Computed values

At the HSE level, cubic AlLaO₃ (No. 221) shows a median ħω of optical transitions of 11.07 eV. At the HSE level, C₃Hf₄S (No. 65) shows an electronic DOS in a window of about ±0.4 eV centered on the Fermi energy of 0.192 states/eV per atom.